{"formula": "aqueous conversion of [Hg(NO3)2(H2O)4] (distorted octahedral, singlet, ligand bound by 2 O) to [Hg(NO3)2(H2O)3] (octahedral, singlet, ligand bound by 3 O)", "case": "balanced by liquid water; ligand, in any protonation state: nitrate", "xc": "PBE0-D3(BJ)/SMD//B3LYP-D4 with no outer waters", "remark": "not checked against measurements", "change in standard Gibbs free energy at 25 °C [kJ mol⁻¹]": -7.4}
{"formula": "aqueous conversion of [Ti(NH3)(OH)4(H2O)] (distorted octahedral, singlet) to [TiO(NH3)(OH)2] (tetrahedral, singlet)", "case": "balanced by liquid water", "xc": "PBE0-D3(BJ)/SMD//B3LYP-D4 with no outer waters", "remark": "not checked against measurements", "change in standard Gibbs free energy at 25 °C [kJ mol⁻¹]": -2.9}